When monoclinic K6Ti2O7 in P21/c, monoclinic (carriers: electrons) is calculated with HSE06, the electron mass in HSE06, in the lightest direction is 0.56 mₑ, the electron mass in HSE06, in the heaviest direction is 0.64 mₑ, the assured density-of-states mass of the electrons in HSE06 is 0.58 mₑ, the complexity factor of the electrons in HSE06 is 1, the assured complexity factor of the electrons in HSE06 is 1 and the least vertical distance from the electrons' band to the next, near its edge, in HSE06 is 1.16 eV.

When tetragonal Ga4GeSb2Te in I-4, tetragonal (carriers: electrons) is calculated with HSE06, the electron mass in HSE06, in the lightest direction is 0.06 mₑ, the electron mass in HSE06, in the heaviest direction is 0.08 mₑ, the assured density-of-states mass of the electrons in HSE06 is 0.05 mₑ, the complexity factor of the electrons in HSE06 is 1, the assured complexity factor of the electrons in HSE06 is 0.9 and the least vertical distance from the electrons' band to the next, near its edge, in HSE06 is 0.31 eV.

When tetragonal Na2HgSnSe4 in I-4, tetragonal (carriers: electrons) is calculated with HSE06, the electron mass in HSE06, in the lightest direction is 0.25 mₑ, the electron mass in HSE06, in the heaviest direction is 0.25 mₑ, the density-of-states mass of the electrons in HSE06 is 0.24 mₑ, the assured density-of-states mass of the electrons in HSE06 is 0.24 mₑ, the complexity factor of the electrons in HSE06 is 0.9 and the assured complexity factor of the electrons in HSE06 is 0.9.

When hexagonal Ga4Se3S in P63mc, hexagonal (carriers: electrons) is calculated with HSE06, the electron mass in HSE06, in the lightest direction is 0.39 mₑ, the electron mass in HSE06, in the heaviest direction is 0.50 mₑ, the assured density-of-states mass of the electrons in HSE06 is 0.25 mₑ, the complexity factor of the electrons in HSE06 is 5, the assured complexity factor of the electrons in HSE06 is 1.1 and the least vertical distance from the electrons' band to the next, near its edge, in HSE06 is 0.00 eV.

When orthorhombic CuGeAsS in Pca21, orthorhombic (carriers: electrons) is calculated with HSE06, the electron mass in HSE06, in the lightest direction is 0.34 mₑ, the electron mass in HSE06, in the heaviest direction is 0.75 mₑ, the assured density-of-states mass of the electrons in HSE06 is 1.19 mₑ, the complexity factor of the electrons in HSE06 is 4.1, the assured complexity factor of the electrons in HSE06 is 4.1 and the least vertical distance from the electrons' band to the next, near its edge, in HSE06 is 0.04 eV.

When monoclinic Li4VO4F in P21, monoclinic (carriers: both) is calculated with HSE06, the electron mass in HSE06, in the lightest direction is 10.48 mₑ, the assured density-of-states mass of the electrons in HSE06 is 11.93 mₑ, the complexity factor of the electrons in HSE06 is 1.8, the assured complexity factor of the electrons in HSE06 is 1.8, the least vertical distance from the electrons' band to the next, near its edge, in HSE06 is 0.00 eV and the least vertical distance from the electrons' band to the next, near its edge, in HSE06, up to 5 eV is 0.00 eV.

We ran HSE06 on HgGa4As4S in I-4 (carriers: electrons) and found that its electron mass in HSE06, in the lightest direction is 0.06 mₑ, its electron mass in HSE06, in the heaviest direction is 0.07 mₑ, its assured density-of-states mass of the electrons in HSE06 is 0.06 mₑ, its complexity factor of the electrons in HSE06 is 0.9, its assured complexity factor of the electrons in HSE06 is 0.9 and its least vertical distance from the electrons' band to the next, near its edge, in HSE06 is 2.94 eV.

When Hg3SbBr2Cl in Pm (carriers: both) is calculated with HSE06, the electron mass in HSE06, in the lightest direction is 0.10 mₑ, the electron mass in HSE06, in the heaviest direction is 0.81 mₑ, the density-of-states mass of the electrons in HSE06 is 0.27 mₑ, the assured density-of-states mass of the electrons in HSE06 is 0.27 mₑ, the complexity factor of the electrons in HSE06 is 1.5 and the assured complexity factor of the electrons in HSE06 is 1.5.